Within vdW-DF2, V substituting for Hf in CaY2HfAs4 [P2/m] (1 in 4) is found to have a density of states N(E) averaged over approximately E_F ± 0.4 eV of 0.241 states/eV per atom, a spin polarization ratio near the Fermi energy of 32.16 %, a M_tot per cell of 1.507 μ_B and a maximum site-projected spin moment of 1.652 μ_B.

Within HSE06, a neutral Si antisite on the Al site (Si_Al) in La₃PdAl₃Si₂ [P31m] (27 atoms/cell) is found to have a density of states N(E) averaged over approximately E_F ± 0.4 eV of 0.337 states/eV per atom.

Within PBEsol, a neutral Nb monovacancy (V_Nb) (site 1 of 4) in Nb₇Mo [P4/mmm] (32 atoms/cell) is found to have a density of states N(E) averaged over approximately E_F ± 0.4 eV of 1.187 states/eV per atom.

Within r2SCAN+D3(BJ), a neutral Ga antisite on the Y site (Ga_Y) in Mg₃Y₃CuZnGa [P3] (27 atoms/cell) is found to have a density of states N(E) averaged over approximately E_F ± 0.4 eV of 0.622 states/eV per atom.

Within r2SCAN, a Eu-on-Sr substitution (Eu_Sr) in ordered Sr₀.₅Ca₀.₅N₂ [C2] (substitution level 1/4) (remark: doubtful: the cells may be in different spin or electronic states, so their differences needn't come from the stated change) is found to have a density of states N(E) averaged over approximately E_F ± 0.4 eV of 0.295 states/eV per atom.

HfWSi [Pnma] was studied in PBEsol, where its density of states N(E) averaged over approximately E_F ± 0.4 eV equals 0.396 states/eV per atom.

Si substituting for C in Ta3CN2 [P-6m2] (12.5% Si) was studied in r2SCAN, where its density of states N(E) averaged over approximately E_F ± 0.4 eV equals 0.408 states/eV per atom.

Within TM, C15 ZrCo2 [Fd-3m] is found to have a density of states N(E) averaged over approximately E_F ± 0.4 eV of 1.261 states/eV per atom.

MgCu₂O₄ [Imma] was studied in PBEsol, where its density of states N(E) averaged over approximately E_F ± 0.4 eV equals 0.749 states/eV per atom, its spin polarization ratio near the Fermi energy equals -3.46 % and its maximum site-projected spin moment equals 0.076 μ_B.

Within HSEsol, a Zn-on-Ga substitution (Zn_Ga) in AgCu₂GaS₄ [Pmn2₁] (substitution level 1/4) is found to have a density of states N(E) averaged over approximately E_F ± 0.4 eV of 0.526 states/eV per atom.

An In-on-Ga substitution (In_Ga) in Sc₄PdAu₂Ga [R-3m] (substitution level 1/4) was studied in rev-vdW-DF2, where its density of states N(E) averaged over approximately E_F ± 0.4 eV equals 0.788 states/eV per atom.

A Pb-on-Ga substitution (Pb_Ga) (site 2 of 2) in In₂GeGa₂Te₅ [Cm] (substitution level 1/6) was studied in r2SCAN+SOC, where its density of states N(E) averaged over approximately E_F ± 0.4 eV equals 0.312 states/eV per atom.